DFT-HSE06 gives CuLiK4AsP (space group No. 8) a mean distance from the P site to its 2 nearest neighbours of 2.318 Å.